Crystal & Space group & Case & Method & Remark & Ca-43 hyperfine principal value with the smallest modulus [MHz] & Intermediate-magnitude principal value of the ⁴³Ca hyperfine tensor [MHz] & Principal ⁴³Ca hyperfine coupling largest in magnitude [MHz] \\
\hline
cubic Y2O3 & Ia-3 & Ca on Y's site next to N on O's site, charge +2, spin 1, on the Y site with 6 O at a mean 2.28 Å, about C1 symmetry, nucleus: Ca with 5 O at 2.22 to 2.39 Å and 1 N at 2.45 Å, part of the defect, 2.45 Å from the atom with the most spin & HSE06 & the isotropic part lacks core polarization & 0.51 & 2.75 & 2.98 \\